Computed values

TiSi2 (Cmcm), Ag migration by the vacancy mechanism, on Si's site, paired with a vacancy of Si, axes a < c < b by PBEsol on r2SCAN geometries (remark: the same calculation in r2SCAN missed its lab check) -> activation energy of diffusion at a fixed vacancy concentration 0.90 eV
a-InZnO (In:Zn = 5:1), Zn atom (neighbours O at 1.96, 2.05, 2.12 and 2.30 Å; H at 1.74 Å; nearest metal Zn at 2.82 Å; 1.74 Å from the defect) at an O vacancy holding one H (charge +1; as H on metal; the missing O was bonded to 2 In and 1 Zn; nearest metals Zn at 1.9 Å, In at 2.2 Å, In at 2.5 Å, Zn at 3.2 Å and In at 3.2 Å) by LAK ΔSCF on r2SCAN geometries (remark: not checked against measurements; a learned potential made the glass; without the cell's charged background, about 0.2 eV higher per unit of positive charge) -> ΔE$_B$(Zn 2p) with respect to the pristine-film Zn average 0.49 eV
a single Na adatom on Si(100)-(2×1), with one H on each dimer atom by transition-state theory on HSE06//r2SCAN+rVV10 with r2SCAN+rVV10's prefactor (remark: the same calculation in r2SCAN+rVV10 missed its lab check on barriers; may depend on the cell and k-mesh) -> hop frequency per pathway in the second easiest direction at 25 °C 3.5e+06 s⁻¹, hop frequency per pathway in the second easiest direction at 100 °C 3.8e+07 s⁻¹, hop frequency per pathway in the second easiest direction at 250 °C 5.8e+08 s⁻¹, hop frequency per pathway in the second easiest direction at 400 °C 2.6e+09 s⁻¹
cubic boron arsenide, Zr$_\text{B}$, defect charge +1, Zr relaxes away from the ideal site by r2SCAN + T-matrix (remark: not checked against measurements) -> lowest resonant phonon-scattering frequency, sharp or broad, from the scattering phase shifts 3.3 THz